Simulation summary

## NaNiF4 in C2
r2SCAN+U results
magnetic moment: 0.00 Bohr magnetons per atom

## CaH₅B in R3
DFT (r2SCAN) results
magnetic moment: 0.00 Bohr magnetons per atom